According to r2SCAN, Lu2SiSe [R-3m] has a D$_{calc}$ of 8.235 g/cm3, an average nearest-neighbor distance of 2.813 Å, a lattice parameter a of 4.005 Å, a unit cell dimension c of 19.90 Å and a mean Lu-site bond distance (CN = 6) of 2.847 Å.
At the r2SCAN level, Zn4S2SeTe [I-42m] shows a D$_{calc}$ of 4.924 g/cm3, an average nearest-neighbor distance of 2.410 Å, a lattice parameter a of 5.647 Å, a unit cell dimension c of 11.26 Å and a mean Zn-site bond distance (CN = 4) of 2.446 Å.
According to r2SCAN, Ti$_2$CuIn [P4/mmm, No. 123] has a D$_{calc}$ of 6.821 g/cm3, an average nearest-neighbor distance of 2.802 Å, a lattice parameter a of 3.962 Å, a unit cell dimension c of 4.250 Å and a mean In-site bond distance (CN = 12) of 2.871 Å.
At the PBEsol level, Ru$_4$NiPd$_3$Si$_4$ [I$\bar{4}$2m, No. 121] shows a D$_{calc}$ of 9.237 g/cm3, an average nearest-neighbor distance of 2.351 Å, a lattice parameter a of 5.086 Å, a unit cell dimension c of 12.43 Å and a d$_{avg}$ (Ru site to first-shell neighbours) of 2.297 Å.
According to HSE06, La2ZnPdO6 [R-3] has a D$_{calc}$ of 7.365 g/cm3, an average nearest-neighbor distance of 2.071 Å, a lattice parameter a of 5.661 Å, a unit cell dimension c of 13.30 Å and a mean Pd-site bond distance (CN = 6) of 1.983 Å.
At the r2SCAN level, Y$_3$IrZn$_2$ [P4/mmm, No. 123] shows a D$_{calc}$ of 7.515 g/cm3, an average nearest-neighbor distance of 3.011 Å, a lattice parameter a of 3.516 Å, a unit cell dimension c of 10.54 Å and a mean Ir-site bond distance (CN = 8) of 2.970 Å.
At the r2SCAN level, NbPt$_2$Cu [P4/mmm, No. 123] shows a D$_{calc}$ of 15.13 g/cm3, an average nearest-neighbor distance of 2.758 Å, a lattice parameter a of 3.943 Å, a unit cell dimension c of 3.859 Å and a mean Pt-site bond distance (CN = 12) of 2.768 Å.
At the r2SCAN level, PbHg$_3$S$_2$Te$_2$ [R3m, No. 160] shows a D$_{calc}$ of 7.133 g/cm3, an average nearest-neighbor distance of 2.723 Å, a lattice parameter a of 4.374 Å, a unit cell dimension c of 47.56 Å and a mean Pb-site bond distance (CN = 4) of 3.165 Å.